First-principles data

Task: estimate the r2SCAN+rVV10 result for one Sb atom on free-standing pristine monolayer InSe (remark: this method missed its lab check).
Answer: binding energy (at its deepest site, against the free atom, positive if bound) 0.34 eV

Q: What does DFT-r2SCAN give for the Ta_Ru-C_i pair in hexagonal Ru in P63/mmc, no. 194 (96-site supercell) (remark: not checked against measurements)?
A: The binding energy (of the most stable configuration found, positive if they attract) is 0.245 eV.

Q: What does PBEsol on rescaled r2SCAN geometries give for interstitial hydrogen paired with off-centre substitutional oxygen on the nickel site in orthorhombic NiSi in Pnma, no. 62 (MnP type structure, 96-site supercell, 2.32 Å apart, sharing no host neighbours, H beside 1 Ni and 1 Si, O beside 3 Si) (remark: not checked against measurements; may include binding to the vacancy beside O)?
A: The binding energy (positive if they attract) is 0.356 eV.

Task: estimate the DFT-r2SCAN result for the interstitial N-N pair in cubic AlRu in Pm-3m, no. 221 (CsCl type structure, 108-site supercell, 4.24 Å apart, sharing 1 host neighbour, each N beside 2 Al and 4 Ru) (remark: not checked against measurements).
Answer: binding energy (positive if they attract) -0.054 eV

Task: estimate the RPBE on rescaled r2SCAN geometries result for the Ir_Cu-O_i pair in cubic Cu in Fm-3m, no. 225 (108-site supercell, 4.07 Å apart, sharing 1 host neighbour, O beside 6 Cu) (remark: not checked against measurements).
Answer: binding energy (positive if they attract) 0.002 eV

Task: estimate the RPBE on rescaled r2SCAN geometries result for a pair of carbon and nitrogen interstitials in cubic Co in Fm-3m, no. 225 (108-site supercell, 2.65 Å apart, sharing 2 host neighbours, C beside 6 Co, N beside 6 Co) (remark: not checked against measurements).
Answer: binding energy (positive if they attract) -0.128 eV

Task: estimate the PBEsol on rescaled r2SCAN geometries result for the manganese–carbon pair, where manganese replaces aluminum and carbon is displaced from the center of a vacant nickel site, in cubic AlNi in Pm-3m, no. 221 (CsCl type structure, 108-site supercell, 1.90 Å apart, on lattice sites 2.48 Å apart, sharing 3 host neighbours, C beside 1 Ni and 3 Al) (remark: not checked against measurements; the lone C has another site of nearly the same energy; may include binding to the vacancy beside C).
Answer: binding energy (positive if they attract) 0.831 eV

Task: estimate the rev-vdW-DF2 on r2SCAN+rVV10 geometries result for an In adatom on monolayer 1H-MoS2 (free-standing, one S vacancy in the upper face) under 6% biaxial tension (remark: the same calculation in r2SCAN+rVV10 missed its lab check).
Answer: binding energy (at its deepest site, against the free atom, positive if bound) 2.93 eV, energy relative to the free atom (at the transition state for passing through) 0.44 eV, energy relative to an adatom on the pristine sheet (at its deepest site) -0.83 eV and energy relative to an adatom on the pristine sheet (at the transition state for passing through) 2.54 eV

Task: estimate the r2SCAN+rVV10 result for one In atom on free-standing monolayer 1T-SnS2 with two S vacancies, one in each face and as close as they can be (remark: this method missed its lab check; a lower state that displaces an atom of the sheet isn't counted).
Answer: binding energy (at its deepest site, against the free atom, positive if bound) 2.36 eV, energy relative to bulk In (at its deepest site) 0.28 eV and energy relative to an adatom on the pristine sheet (at its deepest site) -0.08 eV

Q: What does rev-vdW-DF2 on r2SCAN+rVV10 geometries give for one B atom on free-standing monolayer 1H-MoS2 lacking two S atoms, one from each face and as near each other as possible (remark: barely checked against measurements)?
A: The binding energy (at its deepest site, against the free atom, positive if bound) is 5.38 eV and the energy relative to an adatom on the pristine sheet (at its deepest site) is -2.70 eV.

Q: What does rev-vdW-DF2 on r2SCAN+rVV10 geometries give for one V atom on a substrate-free 1T-SnS2 single layer with an isolated S vacancy in the upper atomic plane of S (remark: the same calculation in r2SCAN+rVV10 missed its lab check; a lower state that displaces an atom of the sheet isn't counted)?
A: The binding energy (at its deepest site, against the free atom, positive if bound) is 6.96 eV and the energy relative to an adatom on the pristine sheet (at its deepest site) is -1.92 eV.

Task: estimate the PBEsol on rescaled r2SCAN geometries result for the Ti_Al-O_i pair in cubic Al in Fm-3m, no. 225 (108-site supercell, 4.33 Å apart, sharing 1 host neighbour, O beside 4 Al) (remark: not checked against measurements; the interaction reaches far, so further shells and periodic images may matter).
Answer: binding energy (positive if they attract) 0.093 eV

Q: What does RPBE on r2SCAN+rVV10 geometries give for one Bi atom on free-standing graphene with a four-atom hole (one C and its three neighbours) whose 6 rim atoms each carry one H (remark: the same calculation in r2SCAN+rVV10 missed its lab check)?
A: The binding energy (at its deepest site, against the free atom, positive if bound) is 0.09 eV and the energy relative to an adatom on the pristine sheet (at its deepest site) is -0.20 eV.

Task: estimate the r2SCAN+rVV10 result for one hydrogen atom on free-standing monolayer hexagonal BN with a six-atom pore (one missing hexagon) (remark: barely checked against measurements).
Answer: binding energy (at its deepest site, against the free atom, positive if bound) 3.71 eV, energy relative to ½ H2 (at its deepest site) -1.39 eV and energy relative to an adatom on the pristine sheet (at its deepest site) -3.64 eV

Q: What does RPBE on rescaled r2SCAN geometries give for the Ru-O complex (substitutional Ru and off-center substitutional O on two Ir sites) in cubic Ir in Fm-3m, no. 225 (108-site supercell, 4.30 Å apart, on lattice sites 4.72 Å apart, sharing 1 host neighbour, O beside 3 Ir) (remark: the same calculation in r2SCAN missed its lab check on indium's pairs in Cu and Ag; may include binding to the vacancy beside O)?
A: The binding energy (positive if they attract) is 0.022 eV.

Task: estimate the rev-vdW-DF2 result for one Ca atom on free-standing monolayer 1H-TaS2 with O in place of one S of the upper face (remark: the same calculation in r2SCAN+rVV10 missed its lab check).
Answer: binding energy (at its deepest site, against the free atom, positive if bound) 5.30 eV, energy relative to the free atom (at the transition state for passing through) 0.07 eV, energy relative to bulk Ca (at its deepest site) -3.44 eV, energy relative to bulk Ca (at the transition state for passing through) 1.93 eV, energy relative to an adatom on the pristine sheet (at its deepest site) -0.50 eV and energy relative to an adatom on the pristine sheet (at the transition state for passing through) 4.87 eV

Q: What does HSE06+rVV10 on r2SCAN+rVV10 geometries give for one Ca atom on free-standing monolayer GaS with one S vacancy in the upper face (remark: the same calculation in r2SCAN+rVV10 missed its lab check; a lower state that displaces an atom of the sheet isn't counted)?
A: The binding energy (at its deepest site, against the free atom, positive if bound) is 2.67 eV and the energy relative to an adatom on the pristine sheet (at its deepest site) is -1.16 eV.

Task: estimate the PBEsol on rescaled r2SCAN geometries result for the Mg_Mo-N_i pair in cubic Mo in Im-3m, no. 229 (108-site supercell, 1.91 Å apart, sharing 4 host neighbours, N beside 5 Mo) (remark: not checked against measurements; the interaction reaches far, so further shells and periodic images may matter).
Answer: binding energy (positive if they attract) 0.603 eV

Q: What does DFT-r2SCAN give for a pair of carbon and oxygen interstitials in cubic W in Im-3m, no. 229 (108-site supercell, 2.95 Å apart, sharing 1 host neighbour, C beside 6 W, O beside 4 W) (remark: not checked against measurements; the interaction reaches far, so further shells and periodic images may matter)?
A: The binding energy (positive if they attract) is 0.469 eV.

Task: estimate the RPBE on rescaled r2SCAN geometries result for the Ti_Rh-C_i pair in cubic Rh in Fm-3m, no. 225 (108-site supercell, 4.27 Å apart, sharing 1 host neighbour, C beside 6 Rh) (remark: not checked against measurements).
Answer: binding energy (positive if they attract) 0.047 eV

Q: What does r2SCAN+rVV10 give for an isolated Li atom on suspended single-layer h-BN containing a V_B, strained 4% biaxially in tension (remark: this method missed its lab check)?
A: The binding energy (at its deepest site, against the free atom, positive if bound) is 4.94 eV, the energy relative to the free atom (at the transition state for passing through) is -4.01 eV, the energy relative to bulk Li (at its deepest site) is -3.31 eV, the energy relative to bulk Li (at the transition state for passing through) is -2.39 eV, the energy relative to an adatom on the pristine sheet (at its deepest site) is -4.78 eV and the energy relative to an adatom on the pristine sheet (at the transition state for passing through) is -3.86 eV.